Calculated properties

[a learned potential, harmonic, on a structure that the potential relaxed and DFT didn't] ordered Ga₀.₇₅Al₀.₂₅ [Cm, monoclinic]: lowest optical phonon at Γ (negative if imaginary) by a learned potential = 79 cm⁻¹, highest phonon at Γ without the LO shift by a learned potential = 324 cm⁻¹, lowest phonon among the waves that double the cell (negative if imaginary) by a learned potential = 36 cm⁻¹, most imaginary phonon (negative, or 0 if there is none) by a learned potential = 0 cm⁻¹, top of the phonon spectrum by a learned potential = 324 cm⁻¹, mean phonon frequency by a learned potential = 154 cm⁻¹
[a learned potential, harmonic, on a structure that the potential relaxed and DFT didn't] Li3Rh4H4 [P-6m2]: lowest optical phonon at Γ (negative if imaginary) by a learned potential = -153 cm⁻¹, highest phonon at Γ without the LO shift by a learned potential = 1298 cm⁻¹, lowest phonon among the waves that double the cell (negative if imaginary) by a learned potential = -247 cm⁻¹, most imaginary phonon (negative, or 0 if there is none) by a learned potential = -247 cm⁻¹, top of the phonon spectrum by a learned potential = 1398 cm⁻¹
[PET-MAD, harmonic (on a structure that the potential relaxed and DFT didn't)] CaSbO₂I [I4mm, tetragonal]: lowest optical phonon at Γ (negative if imaginary) by a learned potential = 69 cm⁻¹, highest phonon at Γ without the LO shift by a learned potential = 444 cm⁻¹, lowest phonon among the waves that double the cell (negative if imaginary) by a learned potential = 40 cm⁻¹, most imaginary phonon (negative, or 0 if there is none) by a learned potential = 0 cm⁻¹, top of the phonon spectrum by a learned potential = 569 cm⁻¹, mean phonon frequency by a learned potential = 235 cm⁻¹
[a learned potential, harmonic, on a structure that the potential relaxed and DFT didn't] PdAgH [P4/mmm, tetragonal], element: H: lowest optical phonon at Γ (negative if imaginary) by a learned potential = 97 cm⁻¹, highest phonon at Γ without the LO shift by a learned potential = 728 cm⁻¹, lowest phonon among the waves that double the cell (negative if imaginary) by a learned potential = 49 cm⁻¹, most imaginary phonon (negative, or 0 if there is none) by a learned potential = 0 cm⁻¹, top of the phonon spectrum by a learned potential = 728 cm⁻¹, mean phonon frequency by a learned potential = 259 cm⁻¹
[a learned potential, harmonic, on a structure that the potential relaxed and DFT didn't] HfIrGe [Pnma, orthorhombic], element: Ge: lowest optical phonon at Γ (negative if imaginary) by a learned potential = 73 cm⁻¹, highest phonon at Γ without the LO shift by a learned potential = 272 cm⁻¹, lowest phonon among the waves that double the cell (negative if imaginary) by a learned potential = 54 cm⁻¹, most imaginary phonon (negative, or 0 if there is none) by a learned potential = 0 cm⁻¹, top of the phonon spectrum by a learned potential = 273 cm⁻¹, mean phonon frequency by a learned potential = 152 cm⁻¹
[a learned potential, harmonic, on a structure that the potential relaxed and DFT didn't] Na₄Tl₁₅Te₂₀ [I4, tetragonal], element: Na: lowest optical phonon at Γ (negative if imaginary) by a learned potential = 25 cm⁻¹, highest phonon at Γ without the LO shift by a learned potential = 158 cm⁻¹, lowest phonon among the waves that double the cell (negative if imaginary) by a learned potential = 16 cm⁻¹, most imaginary phonon (negative, or 0 if there is none) by a learned potential = 0 cm⁻¹, top of the phonon spectrum by a learned potential = 158 cm⁻¹, mean phonon frequency by a learned potential = 78 cm⁻¹
[a learned potential, harmonic, on a structure that the potential relaxed and DFT didn't] CaAl2O4 [P21/c]: lowest optical phonon at Γ (negative if imaginary) by a learned potential = 52 cm⁻¹, highest phonon at Γ without the LO shift by a learned potential = 940 cm⁻¹, lowest phonon among the waves that double the cell (negative if imaginary) by a learned potential = 2 cm⁻¹, most imaginary phonon (negative, or 0 if there is none) by a learned potential = 0 cm⁻¹, top of the phonon spectrum by a learned potential = 981 cm⁻¹, mean phonon frequency by a learned potential = 444 cm⁻¹
[a learned potential, harmonic, on a structure that the potential relaxed and DFT didn't] KNaAl₂Si₆O₁₆ [P1, triclinic]: lowest optical phonon at Γ (negative if imaginary) by a learned potential = 56 cm⁻¹, highest phonon at Γ without the LO shift by a learned potential = 1187 cm⁻¹, lowest phonon among the waves that double the cell (negative if imaginary) by a learned potential = 33 cm⁻¹, most imaginary phonon (negative, or 0 if there is none) by a learned potential = 0 cm⁻¹, top of the phonon spectrum by a learned potential = 1246 cm⁻¹, mean phonon frequency by a learned potential = 517 cm⁻¹
[PET-OMAD, harmonic (on a structure that the potential relaxed and DFT didn't)] K₂NaP [Cmcm, orthorhombic], element: Na: lowest optical phonon at Γ (negative if imaginary) by a learned potential = 67 cm⁻¹, highest phonon at Γ without the LO shift by a learned potential = 295 cm⁻¹, lowest phonon among the waves that double the cell (negative if imaginary) by a learned potential = 31 cm⁻¹, most imaginary phonon (negative, or 0 if there is none) by a learned potential = 0 cm⁻¹, top of the phonon spectrum by a learned potential = 302 cm⁻¹, mean phonon frequency by a learned potential = 118 cm⁻¹
[a learned potential, harmonic, on a structure that the potential relaxed and DFT didn't] Sr₃RuC₄N₄ [P1, triclinic]: lowest optical phonon at Γ (negative if imaginary) by a learned potential = 65 cm⁻¹, highest phonon at Γ without the LO shift by a learned potential = 1939 cm⁻¹, lowest phonon among the waves that double the cell (negative if imaginary) by a learned potential = 23 cm⁻¹, most imaginary phonon (negative, or 0 if there is none) by a learned potential = 0 cm⁻¹, top of the phonon spectrum by a learned potential = 1962 cm⁻¹, mean phonon frequency by a learned potential = 448 cm⁻¹
[a learned potential, harmonic, on a structure that the potential relaxed and DFT didn't] NaBe4P3 [Amm2], element: Na: lowest optical phonon at Γ (negative if imaginary) by a learned potential = 75 cm⁻¹, highest phonon at Γ without the LO shift by a learned potential = 637 cm⁻¹, lowest phonon among the waves that double the cell (negative if imaginary) by a learned potential = 16 cm⁻¹, most imaginary phonon (negative, or 0 if there is none) by a learned potential = 0 cm⁻¹, top of the phonon spectrum by a learned potential = 683 cm⁻¹, mean phonon frequency by a learned potential = 336 cm⁻¹
[a learned potential, harmonic, on a structure that the potential relaxed and DFT didn't] LiTa₃Au₂H₄ [P4/mmm, tetragonal], element: H: lowest optical phonon at Γ (negative if imaginary) by a learned potential = 50 cm⁻¹, highest phonon at Γ without the LO shift by a learned potential = 1373 cm⁻¹, lowest phonon among the waves that double the cell (negative if imaginary) by a learned potential = 30 cm⁻¹, most imaginary phonon (negative, or 0 if there is none) by a learned potential = 0 cm⁻¹, top of the phonon spectrum by a learned potential = 1416 cm⁻¹, mean phonon frequency by a learned potential = 603 cm⁻¹
[a learned potential, harmonic, on a structure that the potential relaxed and DFT didn't] CsSb₅S₈ [C2/m, monoclinic]: lowest optical phonon at Γ (negative if imaginary) by a learned potential = -71 cm⁻¹, highest phonon at Γ without the LO shift by a learned potential = 301 cm⁻¹, lowest phonon among the waves that double the cell (negative if imaginary) by a learned potential = -108 cm⁻¹, most imaginary phonon (negative, or 0 if there is none) by a learned potential = -108 cm⁻¹, top of the phonon spectrum by a learned potential = 319 cm⁻¹
[a learned potential, harmonic, on a structure that the potential relaxed and DFT didn't] Ca₃B₂AsH₉ [C2, monoclinic]: lowest optical phonon at Γ (negative if imaginary) by a learned potential = 106 cm⁻¹, highest phonon at Γ without the LO shift by a learned potential = 2447 cm⁻¹, lowest phonon among the waves that double the cell (negative if imaginary) by a learned potential = -70 cm⁻¹, most imaginary phonon (negative, or 0 if there is none) by a learned potential = -70 cm⁻¹, top of the phonon spectrum by a learned potential = 2453 cm⁻¹
[PET-OMat, harmonic (on a structure that the potential relaxed and DFT didn't)] MgIrH3 [Cmcm], element: H: lowest optical phonon at Γ (negative if imaginary) by a learned potential = 81 cm⁻¹, highest phonon at Γ without the LO shift by a learned potential = 1932 cm⁻¹, lowest phonon among the waves that double the cell (negative if imaginary) by a learned potential = 10 cm⁻¹, most imaginary phonon (negative, or 0 if there is none) by a learned potential = 0 cm⁻¹, top of the phonon spectrum by a learned potential = 1938 cm⁻¹, mean phonon frequency by a learned potential = 730 cm⁻¹
[PET-MAD, harmonic (on a structure that the potential relaxed and DFT didn't)] KBeCl3 [R3m]: lowest optical phonon at Γ (negative if imaginary) by a learned potential = 26 cm⁻¹, highest phonon at Γ without the LO shift by a learned potential = 715 cm⁻¹, lowest phonon among the waves that double the cell (negative if imaginary) by a learned potential = -54 cm⁻¹, most imaginary phonon (negative, or 0 if there is none) by a learned potential = -54 cm⁻¹, top of the phonon spectrum by a learned potential = 762 cm⁻¹
[PET-MAD, harmonic (on a structure that the potential relaxed and DFT didn't)] Li₂CaMg₃ [P6/mmm, hexagonal], element: Ca: lowest optical phonon at Γ (negative if imaginary) by a learned potential = 62 cm⁻¹, highest phonon at Γ without the LO shift by a learned potential = 367 cm⁻¹, lowest phonon among the waves that double the cell (negative if imaginary) by a learned potential = 48 cm⁻¹, most imaginary phonon (negative, or 0 if there is none) by a learned potential = 0 cm⁻¹, top of the phonon spectrum by a learned potential = 391 cm⁻¹, mean phonon frequency by a learned potential = 191 cm⁻¹
[a learned potential, harmonic, on a structure that the potential relaxed and DFT didn't] Li3Al3B4O12 [I-43d], element: Li: lowest optical phonon at Γ (negative if imaginary) by a learned potential = 73 cm⁻¹, highest phonon at Γ without the LO shift by a learned potential = 1431 cm⁻¹, lowest phonon among the waves that double the cell (negative if imaginary) by a learned potential = 56 cm⁻¹, most imaginary phonon (negative, or 0 if there is none) by a learned potential = 0 cm⁻¹, top of the phonon spectrum by a learned potential = 1431 cm⁻¹, mean phonon frequency by a learned potential = 574 cm⁻¹
[a learned potential, harmonic, on a structure that the potential relaxed and DFT didn't] ClO2F7 [C2]: lowest optical phonon at Γ (negative if imaginary) by a learned potential = -27 cm⁻¹, highest phonon at Γ without the LO shift by a learned potential = 1307 cm⁻¹, lowest phonon among the waves that double the cell (negative if imaginary) by a learned potential = -28 cm⁻¹, most imaginary phonon (negative, or 0 if there is none) by a learned potential = -28 cm⁻¹, top of the phonon spectrum by a learned potential = 1316 cm⁻¹
[a learned potential, harmonic, on a structure that the potential relaxed and DFT didn't] NaWO₄H [P1̄, triclinic]: lowest optical phonon at Γ (negative if imaginary) by a learned potential = 66 cm⁻¹, highest phonon at Γ without the LO shift by a learned potential = 3592 cm⁻¹, lowest phonon among the waves that double the cell (negative if imaginary) by a learned potential = -35 cm⁻¹, most imaginary phonon (negative, or 0 if there is none) by a learned potential = -35 cm⁻¹, top of the phonon spectrum by a learned potential = 3619 cm⁻¹
[PET-MAD, harmonic (on a structure that the potential relaxed and DFT didn't)] TiVH₃ [P4/nmm, tetragonal], element: H: lowest optical phonon at Γ (negative if imaginary) by a learned potential = 160 cm⁻¹, highest phonon at Γ without the LO shift by a learned potential = 1420 cm⁻¹, lowest phonon among the waves that double the cell (negative if imaginary) by a learned potential = 80 cm⁻¹, most imaginary phonon (negative, or 0 if there is none) by a learned potential = 0 cm⁻¹, top of the phonon spectrum by a learned potential = 1441 cm⁻¹, mean phonon frequency by a learned potential = 852 cm⁻¹
[PET-OMAD, harmonic (on a structure that the potential relaxed and DFT didn't)] Ag₂BaTe₂ [P3̄m1, trigonal], element: Ag: lowest optical phonon at Γ (negative if imaginary) by a learned potential = 35 cm⁻¹, highest phonon at Γ without the LO shift by a learned potential = 123 cm⁻¹, lowest phonon among the waves that double the cell (negative if imaginary) by a learned potential = -8 cm⁻¹, most imaginary phonon (negative, or 0 if there is none) by a learned potential = -8 cm⁻¹, top of the phonon spectrum by a learned potential = 143 cm⁻¹
[a learned potential, harmonic, on a structure that the potential relaxed and DFT didn't] ZrReH8 [I-4], element: H: lowest optical phonon at Γ (negative if imaginary) by a learned potential = -161 cm⁻¹, highest phonon at Γ without the LO shift by a learned potential = 1903 cm⁻¹, lowest phonon among the waves that double the cell (negative if imaginary) by a learned potential = -238 cm⁻¹, most imaginary phonon (negative, or 0 if there is none) by a learned potential = -238 cm⁻¹, top of the phonon spectrum by a learned potential = 1904 cm⁻¹
[a learned potential, harmonic, on a structure that the potential relaxed and DFT didn't] YbZnGa [P6₃/mmc, hexagonal]: lowest optical phonon at Γ (negative if imaginary) by a learned potential = 22 cm⁻¹, highest phonon at Γ without the LO shift by a learned potential = 218 cm⁻¹, lowest phonon among the waves that double the cell (negative if imaginary) by a learned potential = -38 cm⁻¹, most imaginary phonon (negative, or 0 if there is none) by a learned potential = -38 cm⁻¹, top of the phonon spectrum by a learned potential = 224 cm⁻¹
[a learned potential, harmonic, on a structure that the potential relaxed and DFT didn't] YRu [Pm3̄m, cubic]: lowest optical phonon at Γ (negative if imaginary) by a learned potential = 170 cm⁻¹, highest phonon at Γ without the LO shift by a learned potential = 170 cm⁻¹, lowest phonon among the waves that double the cell (negative if imaginary) by a learned potential = 103 cm⁻¹, most imaginary phonon (negative, or 0 if there is none) by a learned potential = 0 cm⁻¹, top of the phonon spectrum by a learned potential = 222 cm⁻¹, mean phonon frequency by a learned potential = 139 cm⁻¹